Calculated properties

With GGA-PBE, we obtain for the (100) surface plane of orthorhombic WHfO₄ (space group Pmn2₁) (film 9.1 angstroms in thickness) a mean nearest-neighbor separation of 1.961 angstrom, a geometric slab thickness excluding atomic radii of 8.085 angstrom and a smallest interatomic separation of 1.901 angstrom. With GGA-PBEsol, we obtain for the (112̄0) surface plane of rhombohedral Sn₂CGe (space group R3m) (film 5.9 angstroms in thickness) a mean nearest-neighbor separation of 2.188 angstrom, a geometric slab thickness excluding atomic radii of 5.035 angstrom and a smallest interatomic separation of 1.432 angstrom. Calculations on a slab model of the (112̄0) surface of ScAlN₂ (≈9-Å-thick layer, film plane {110} in the underlying cubic frame, outermost Al exchanged for In) with GGA-PBE yield an electron affinity of 3.25 eV. Calculations on the (100) surface plane of monoclinic Y₂Sc₂InN₅ (space group C2/m) (film 9.6 angstroms in thickness) with HSE yield a calculated lowest direct bandgap of 1.013 eV. With GGA-PBEsol, we obtain for a neutral titanium monovacancy (V(Ti)) in rhombohedral BaTiO₃ (35-atom supercell) a maximum local spin moment of 0.208 μB. With GGA-PBE, we obtain for MoW3O12 (space group Im-3m) a θ_D from the mean sound velocity of 611.9 K. Calculations on the (010) surface plane of monoclinic Na₂Zn₂S₃ (space group P2₁/c) (film 7.1 angstroms in thickness) with SCAN (remark: doubtful: it includes the strain energy of another functional's geometry) yield a surface energy σ of 0.41 J/m2. Calculations on a neutral Si vacancy (6-fold site) in Pt2Si3 (space group P63/mmc) (30-atom cell, Si-rich) with GGA-PBEsol yield a defect formation energy of 1.25 eV. With DFT-LDA, we obtain for hexagonal Sr₂BrCl₂I (space group P6̄m2) a volume per atom of 41.0 Å3/atom. Calculations on Se substituting for As in Al2PAs (space group R3m) (under +1.5% of biaxial strain in the (0001) plane ({111} on the underlying cubic axes), 1 in 7) with DFT-LDA yield a calculated largest gap near E_F of 1.233 eV and a calculated gap between the highest occupied and lowest unoccupied levels of 0.000 eV. Calculations on Ge5C3 (space group P-43m) with WC yield a calculated VBM–CBM gap of 0.00 eV. With GGA-PBE, we obtain for a substitutional cadmium impurity at the aluminum site (Cd(Al)) in rhombohedral Ga₃AlO₆ (space group R3) (1 in every 4 substituted) a substitutional energy of 7.29 eV. Calculations on the (112̄0) surface plane of trigonal BeZn₂SSe₂ (space group P3m1) (film 9.5 angstroms in thickness) with GGA-PBEsol yield an electron affinity of 3.53 eV. Calculations on the (110) surface plane of tetragonal TiVCN (space group P4/mmm) (film 10.4 angstroms in thickness) with GGA-PBEsol yield a workfunction of 3.79 eV. With PBE0@PBE, we obtain for tetragonal Li₄NH (space group I4₁/a) a calculated lowest direct bandgap of 4.135 eV. With EAM (force field), we obtain for tetragonal Co₂NiCu (space group I4/mmm) a lowest optical-branch frequency at the BZ center (negative for an imaginary mode) of 199.1 cm⁻¹.